Calculated properties

1. Ag(111)/Si(111) interface with C on the Si site, 1.95×10¹⁴/cm²: r2SCAN (remark: an idealized interface; this method failed its lab check) E(Si site, interior of Si) − E(main interface site) 0.14 eV, energy for Si-site substitution in the sixth atomic plane of Si with respect to the main interfacial site 0.11 eV, site energy when replacing a host atom in the third silicon atomic layer, with the main interface site taken as zero 0.00 eV, energy for Si-site substitution in the second atomic layer of Si with respect to the main interfacial site 0.19 eV, energy on the substitutional site in the first atomic layer of Si relative to the main interface site 0.19 eV, interstitial site energy in the bulk-like region of Ag, referenced to the main interfacial site 2.37 eV